{"compound": "hardystonite (Ca2ZnSi2O7)", "system": "holes", "method": "HSE06 + spin-orbit coupling", "(S²σ/τ)_max at T = 300 K [×10¹⁰ W/(m K² s)]": 8.3, "(S²σ/τ)_max at T = 600 K [×10¹⁰ W/(m K² s)]": 17, "(S²σ/τ)_max at T = 900 K [×10¹⁰ W/(m K² s)]": 21}
{"compound": "CsCl-type CsI", "space_group": "#221", "method": "r2SCAN+rVV10", "average on-site force constant of Cs [N/m]": 22, "average on-site force constant of I [N/m]": 26}
{"compound": "SrMgBiF", "space_group": "P4/nmm", "method": "r2SCAN+rVV10", "average frequency weighted by the Sr partial VDOS [cm⁻¹]": 110, "average frequency weighted by the Mg partial VDOS [cm⁻¹]": 224, "average frequency weighted by the Bi partial VDOS [cm⁻¹]": 77, "average frequency weighted by the F partial VDOS [cm⁻¹]": 216}
{"compound": "CrP2O8", "space_group": "#15", "system": "for T = 600 K", "method": "DFT (r2SCAN)", "median velocity of phonons carrying heat along the worst-conducting direction [km/s]": 2.0, "median lifetime of phonons carrying heat along the worst-conducting direction [ps]": 2.9}
{"compound": "Y3CuGeSe7", "space_group": "#173", "system": "negative charge carriers (e⁻)", "method": "HSE06 + spin-orbit coupling", "Seebeck coefficient α for a doping density of 1e+18/cm³ at 300 K [μV K⁻¹]": -461, "Seebeck coefficient α for a doping density of 1e+19/cm³ at 300 K [μV K⁻¹]": -267, "Seebeck coefficient α for a doping density of 1e+20/cm³ at 300 K [μV K⁻¹]": -110, "Seebeck coefficient α for a doping density of 1e+21/cm³ at 300 K [μV K⁻¹]": -17}
{"compound": "SrFe2(SeO3)4", "space_group": "#10", "system": "for T = 300 K", "method": "r2SCAN+U", "wavenumber below which vibrational modes carry 50% of the heat current [cm⁻¹]": 48, "wavenumber below which vibrational modes carry 90% of the heat current [cm⁻¹]": 163}
{"compound": "cobalt aluminum silicide Co2AlSi2", "space_group": "#164", "system": "for T = 300 K", "method": "DFT (r2SCAN)", "remark": "metallic, and in good metals electrons carry most of the heat; the lattice part leaves out scattering by electrons, so may be too high", "electronic thermal conductivity LσT at 300 K (Wiedemann–Franz) [W/m·K]": 87, "lattice contribution to the thermal conductivity parallel to a [W/m·K]": 16, "phonon thermal conductivity along b [W/m·K]": 16, "lattice thermal conductivity along the c axis [W/m·K]": 13}
{"compound": "SrIrIn4", "space_group": "Pmma", "system": "holes", "method": "r2SCAN + spin-orbit coupling", "remark": "The undoped crystal's own electrons and holes change the coefficient by 10 μV/K or more up to 10²¹ per cm³ at 300 K, up to 10²¹ at 600 K and up to 10²¹ at 900 K, and the second set's often at heavier doping and lower temperature too. Those values hang on the overlap, and on giving electrons and holes the same relaxation time. HSE06 gives these bands no gap", "Seebeck coefficient α for a doping density of 1e+18/cm³ at 300 K [μV K⁻¹]": 1, "Seebeck coefficient α for a doping density of 1e+19/cm³ at 300 K [μV K⁻¹]": 1, "Seebeck coefficient α for a doping density of 1e+20/cm³ at 300 K [μV K⁻¹]": 1, "Seebeck coefficient α for a doping density of 1e+21/cm³ at 300 K [μV K⁻¹]": 1}
{"compound": "silver nickel cobalt fluoride AgNi2CoF8", "space_group": "#65", "system": "Ag 3d XPS peak, reference: silver, in space group 225", "method": "DFT (r2SCAN)", "binding energy below the Fermi energy [eV]": 365.00, "core-level shift (CLS) [eV]": -3.30, "initial-state BE shift [eV]": -2.13, "screening correction to the initial-state core-level shift [eV]": -1.17}
{"compound": "Cr3Se3S", "space_group": "Cm", "method": "DFT (r2SCAN)", "remark": "without LO-TO splitting", "maximum zone-center phonon frequency (no LO-TO splitting) [cm⁻¹]": 315}
{"compound": "GeSiS3", "space_group": "#14", "system": "negative charge carriers (e⁻)", "method": "r2SCAN + spin-orbit coupling", "Seebeck coefficient α for a doping density of 1e+18/cm³ at 900 K [μV K⁻¹]": -585, "Seebeck coefficient α for a doping density of 1e+19/cm³ at 900 K [μV K⁻¹]": -388, "Seebeck coefficient α for a doping density of 1e+20/cm³ at 900 K [μV K⁻¹]": -202, "Seebeck coefficient α for a doping density of 1e+21/cm³ at 900 K [μV K⁻¹]": -61}
{"compound": "KTiPSe5", "space_group": "#12", "method": "HSE06 + spin-orbit coupling", "carrier concentration n = p in the undoped material at 900 K [per cm³]": 2e+16}